| Formula | Symmetry | System | Functional | Remark | Result |
|---|---|---|---|---|---|
| Ti2Ru | P-3m1, trigonal | - | MACE-MPA-0 (machine-learned potential) | - | enthalpy of formation -0.48 eV per atom |
| Mn2NiSn | F-43m | - | r2SCAN meta-GGA | not the ground state; doubtful: the result may have an error that comes from the set-up or the analysis; without LO-TO splitting | highest-frequency Γ mode without LO–TO splitting 236 cm⁻¹ |
| Ti3MoRu2 | P4/mmm, tetragonal | - | rVV10 | - | calculated energy band gap 0.00 eV |
| YZrB4 | P6/mmm | - | DFT (PBEsol) | - | enthalpy of formation -0.87 eV per atom |
| Mg2ZrTiO6 | C2/m, monoclinic | - | rigid-ion Morse (force field) | without LO-TO splitting | highest-frequency Γ mode without LO–TO splitting 885 cm⁻¹ |
| WTiAl10 | P312 | - | SG4 | - | DOS near E_F (about ±0.4 eV) 0.510 states/eV per atom |
| InB5P4As2 | P3m1, trigonal | - | SCAN | - | calculated energy band gap 0.00 eV |
| Ti3C2P | P63/mmc, hexagonal | - | PET-MAD-S 1.6 (machine-learned potential) | without LO-TO splitting | highest-frequency Γ mode without LO–TO splitting 651 cm⁻¹ |
| BaIrRhB2 | I-4m2, tetragonal | - | r²SCAN-L | - | enthalpy of formation -0.56 eV per atom |
| Ti6CN5 | P-3m1, trigonal | - | HSE06 hybrid DFT | - | enthalpy of formation -1.72 eV per atom |
| Ba2InO3Cl | P4/nmm | - | HSE06+BSE | - | refractive index at 589 nm including excitonic effects 2.068 |
| MgZn3Se2Te2 | P3m1, trigonal | P = 2 GPa | PBEsol+U+D3(BJ)+SOC | - | volume per atom 24.6 Å³/atom |
| Mg2SeTe | I-42d, tetragonal | P = 3 GPa | r2SCAN meta-GGA | without LO-TO splitting | highest-frequency Γ mode without LO–TO splitting 327 cm⁻¹ |
| CrRh | Pmma, orthorhombic | P = 4 GPa | r²SCAN+rVV10 | - | volume per atom 12.3 Å³/atom |
| ScPdAs | Pnma | - | PET-OMat-S (machine-learned potential) | - | enthalpy of formation -1.11 eV per atom |
| rock-salt BaSe | Fm-3m | - | r2SCAN meta-GGA | - | directionally averaged lattice thermal conductivity κ_L at 300 K 8.686 W m-1 K-1; mean phonon thermal conductivity κ_ph at 300 K, excluding phonon-isotope scattering 8.937 W m-1 K-1 |
| Na2GeBr2Cl2 | Cmmm | - | r2SCAN meta-GGA | - | enthalpy of formation -1.48 eV per atom |
| GeRu2O6 | P-31m, trigonal | - | DFT-LDA | - | net magnetic moment μ 0.00 μB/atom |
| W2MoGeC4 | P3m1, trigonal | - | HSE03 | - | calculated energy band gap 0.00 eV |
| AlIn5SbAs5 | P1, triclinic | - | HSE06 hybrid DFT | - | calculated energy band gap 0.56 eV |
| NbFe2In | Fm-3m | - | HSE06 hybrid DFT | without LO-TO splitting | highest-frequency Γ mode without LO–TO splitting 280 cm⁻¹ |
| BaCdCu2O4 | Cmmm, orthorhombic | - | HSE06 hybrid DFT | - | compression modulus 75 GPa |
| Ca2PdAuP2 | P-6m2, hexagonal | - | SCAN | - | volume per atom 20.1 Å³/atom |
| GePdNi2Si2 | P4mm | - | MACE-MPA-0 (machine-learned potential) | - | enthalpy of formation -0.31 eV per atom |
| HgZnSeTe | P3m1, trigonal | - | PBEsol0+SOC | doubtful: the cell isn't fully relaxed | calculated energy band gap 0.47 eV |
| RbTl2NbSe4 | I-42m, tetragonal | - | DFT (PBEsol) | - | calculated minimum direct band gap 1.841 eV |
| InGaF6 | R-3, rhombohedral | - | DFT-LDA | doubtful | hole conductivity effective mass (directional harmonic mean) 2.928 m₀ |
| TiRuCoGa | F-43m, cubic | P = 2 GPa | SevenNet-0 (machine-learned potential) | - | minimum optical phonon frequency ω_min at the Γ point (imaginary modes negative) 118.5 cm⁻¹ |
| ZrGaAl2 | I4/mmm, tetragonal | - | DFT-LDA | - | DOS near E_F (about ±0.2 eV) 0.303 states/eV per atom; average Fermi velocity 6.735 10⁵ m/s |
| CaPbTi2O6 | Pmm2 | - | MACE-MPA-0 (machine-learned potential) | - | compression modulus 78 GPa |
| In2Se | P-3m1, trigonal | - | MACE-MPA-0 (machine-learned potential) | - | minimum optical phonon frequency ω_min at the Γ point (imaginary modes negative) 62.44 cm⁻¹ |
| MgBe4SSe4 | I-4m2, tetragonal | - | HSE06 hybrid DFT | - | enthalpy of formation -1.03 eV per atom |